Simulation summary

The Al-S pair (Al on Ru's site and S on Ru's site) in Ru (P63/mmc) (96-site supercell, 3.08 Å apart, on lattice sites 2.65 Å apart, sharing 2 host neighbours) was studied in r2SCAN, where its d_min(S-Ru) equals 2.37 Å and its off-center displacement of S equals 0.49 Å.